Calculated properties

We ran r2SCAN+rVV10 on CH4LiN3 (P21/c) (at 300 K) and found that its frequency below which heat is carried (50%) is 81 cm-1.